Simulation summary

According to r²SCAN+rVV10, NaLuTe2 in R-3m has a net magnetization of 0.00 μB per atom.

At the DFT (LDA) level, Y2Zr3Ge4 in Pnma shows a net magnetization of 0.00 μB per atom.

According to DFT-PBEsol, Au2TiAl in Fm-3m has a net magnetization of 0.00 μB per atom.

According to DFT-HSE06, ordered MgGeAs1.5P0.5 in C2 has a net magnetization of 0.00 μB per atom.

According to r²SCANh, Ag16ScB15Se32 in I-4 has a net magnetization of 0.00 μB per atom.

At the r²SCAN+rVV10 level, Mg2IrAg in P4/mmm shows a net magnetization of 0.00 μB per atom.

At the HSE06+D3 level, CdZn2Te2Se in Cc shows a net magnetization of 0.00 μB per atom.

At the DFT-r2SCAN level, Pd4InAs in Pnma shows a net magnetization of 0.00 μB per atom.

At the DFT-PBEsol level, double perovskite barium magnesium tungstate shows a net magnetization of 0.00 μB per atom.

According to r²SCAN+rVV10, Cd2Te3O9 in P2_1/c has a net magnetization of 0.00 μB per atom.

According to r²SCAN+rVV10, Zr6CoAs2 in P-62m has a net magnetization of 0.00 μB per atom.

According to DFT-HSE06, Mg7Ta16SbO48 in Fmmm has a net magnetization of 0.00 μB per atom.

According to r²SCAN+U, Sr2Cu3O5 in Cmmm has a net magnetization of 0.00 μB per atom.

According to r²SCAN+D4, HfNCl in R-3m has a net magnetization of 0.00 μB per atom.

At the DFT-r2SCAN level, ordered LiMg0.5Zn0.5 in F-43m shows a net magnetization of 0.00 μB per atom.

According to PBE0, ordered Sr0.75Ca0.25Mg2P2O8 in P-3 has a net magnetization of 0.00 μB per atom.

According to r²SCAN+rVV10, CuCdAlTe3 in I-42d has a net magnetization of 0.00 μB per atom.

According to r²SCAN+rVV10, ScSiI in P-3m1 has a net magnetization of 0.00 μB per atom.

According to HSE06+D3, α-lead(II) oxide in P4/nmm has a net magnetization of 0.00 μB per atom.

According to r²SCAN+rVV10, Th3RuTe2 in P4/mmm (remark: the magnetic order is undecided) has a net magnetization of 0.21 μB per atom.

According to r²SCAN+D4, YSBr in Pmmn has a net magnetization of 0.00 μB per atom.

At the DFT-r2SCAN level, TaCoSi in Pnma shows a net magnetization of 0.00 μB per atom.

According to DFT-r2SCAN, L12 AgAu3 in Pm-3m has a net magnetization of 0.00 μB per atom.

According to r²SCAN+D4, YCl in R-3m (remark: the magnetic order is undecided) has a net magnetization of 0.43 μB per atom.

At the r²SCANh level, PbMg15W8O40 in Cm shows a net magnetization of 0.00 μB per atom.

According to DFT-r2SCAN, Os3Pt in I4/mmm has a net magnetization of 0.00 μB per atom.

According to r²SCAN+rVV10, ordered InSb0.25P0.75 in Amm2 has a net magnetization of 0.00 μB per atom.

At the DFT-PBEsol level, TaV2C2 in R-3m shows a net magnetization of 0.00 μB per atom.

According to DFT-r2SCAN, Li2ZnSnTe4 in I-42m has a net magnetization of 0.00 μB per atom.

According to DFT-r2SCAN, Nb3VSe6 in P6322 (remark: the magnetic order is undecided) has a net magnetization of 0.20 μB per atom.

According to DFT-r2SCAN, Ti4Co3Ni9 in P-6m2 has a net magnetization of 0.17 μB per atom.

At the DFT-PBEsol level, famatinite Cu3SbS4 in I-42m shows a net magnetization of 0.00 μB per atom.